Calculated properties

When Nb$_{2}$Al$_{2}$SrBa$_{3}$O$_{12}$ (I4mm) is calculated with r2SCAN (remark: doubtful), the electron band mass is 0.45 m_0.

We ran PBE+D3(BJ) on a neutral Cd vacancy in Cd3ZnS4 (P-43m) (32-atom cell, from the pure elements) (remark: doubtful: it includes the strain energy of another functional's geometry) and found that its formation enthalpy is 3.9 eV.

We ran r2SCAN on the (100) surface of Pt2GeSi (Pmn21) (7.3 Å film) and found that its electronic DOS in a window of about ±0.2 eV centered on the Fermi energy is 0.405 states/eV per atom.

We ran PBE on LaYS3 (P3m1) (remark: doubtful: it includes the strain energy of another functional's geometry) and found that its formation energy per atom is -2.1 eV atom⁻¹.

We ran SevenNet-l3i5 (machine-learned potential) on a $\mathrm{N_{O}}$ center (site 1 of 4) in SnTi$_{2}$Sr$_{3}$O$_{9}$ (P4/mmm) (1/18 substitution) and found that its substitution energy is 4.9 eV.

We ran PBE on cobalt metal(110) surface (Fm$\bar{3}$m) (9.8 Å thick film) (remark: doubtful) and found that its vacuum work function is 4.5 eV. Measurements on Co (fcc, Fm-3m) find a work function of 5 eV.

When tetragonal perovskite barium titanium oxide is calculated with PBE, the average high-frequency dielectric constant is 5.825 and the long-wavelength index of refraction (isotropic average) is 2.413. In the lab, it shows an electronic permittivity of 5.4 and a refractive index of 2.365 (at 546 nm).

We ran optB88-vdW on HfNF (Pmn2$_{1}$) and found that its reciprocal of the direction-averaged inverse hole effective mass is 0.864 m_0.

We ran RPBE on the (11-20) surface of Ge5Si (P3m1) (4.0 Å film, hydrogen-capped) and found that its valence band maximum below the vacuum level is 4.9 eV.

When a $\mathrm{As_{O}}$ center (site 1 of 3) in Zr$_{2}$Ba$_{3}$O$_{7}$ (I4/mmm) (1/14 substitution) is calculated with PBE (remark: doubtful: the moment doesn't fit the electron count, so bands are partly filled on this k-mesh), the net spin magnetic moment per cell is 0.875 Bohr magnetons and the maximum atom-resolved spin moment is 0.718 Bohr magnetons.

We ran LDA on the (11-20) surface of MgSnCS (R3m) (3.8 Å film) and found that its electron affinity χ is 4.5 eV.

We ran PBE+D3(BJ) on ScSbSe$_{2}$Te (R3m) and found that its a-axis lattice constant is 3.983 Å, its lattice constant c is 28.63 Å, its theoretical density is 5.727 g/cm3, its mean nearest-neighbor separation is 2.790 Å and its average interlayer spacing is 9.543 Å.

We ran PBEsol on Sc$_{3}$PO$_{7}$ (R3m) and found that its reciprocal of the direction-averaged inverse hole effective mass is 2.916 m_0.

We ran PBEsol on Cd$_{4}$RbAs$_{3}$(11$\bar{2}$0) surface (R$\bar{3}$m) (8.9 Å thick film) and found that its valence band maximum below the vacuum level is 4.1 eV.

We ran PBEsol on lithium nickelate(001) surface (I4$_{1}$/amd) (8.3 Å thick film) and found that its electronic DOS in a window of about ±0.2 eV centered on the Fermi energy is 0.496 states/eV per atom.

When Hf3TiCN3 (P4mm) is calculated with PBE, the B$_{0}$ is 254 GPa.

We ran PET-OMat-S+D3(BJ) (machine-learned potential) on InBi$_{2}$SbTe$_{6}$ (Pm) and found that its V/N is 32 A^3/atom.

When a neutral Y interstitial in Y2BiO2 (I4/mmm) (25-atom cell) is calculated with PBEsol, the electronic DOS in a window of about ±0.4 eV centered on the Fermi energy is 0.182 states/eV per atom.

We ran LDA on Nb$_{3}$TaAs$_{2}$P$_{2}$ (Pmm2) (remark: doubtful: it includes the strain energy of another functional's geometry) and found that its formation energy per atom is -0.9 eV atom⁻¹.

We ran LDA on a $\mathrm{Cl_{O}}$ center (site 2 of 4) in Ru$_{2}$SrBaO$_{6}$ (Amm2) (1/18 substitution) (remark: doubtful: it includes the strain energy of another functional's geometry) and found that its substitution energy is 2.8 eV.

When Mg$_{2}$GeSiN$_{4}$ (Pc) is calculated with MACE-MPA-0 (machine-learned potential), the V/N is 12 A^3/atom.

We ran PBE on a $\mathrm{In_{Tl}}$ center in B32 sodium thallide (In doping level: 25%) and found that its electronic DOS in a window of about ±0.4 eV centered on the Fermi energy is 0.379 states/eV per atom.

We ran PBE on B2 SiCo(110) surface (13.8 Å thick film) and found that its surface energy is 0.9 J m⁻².

When a (101) film of Mn$_{2}$BaP$_{2}$ (with a thickness of about 7 Å) is calculated with PBE, the computed energy band gap is 0.0 eV.